Computed values

- KSc8Ta8C12Br8 [P-3m1]: DFT (r2SCAN) total magnetic moment per atom 0.0 μB per atom
- (107)-oriented Ta3Re2 surface [I4/mmm]: DFT (r2SCAN) workfunction 4.5 eV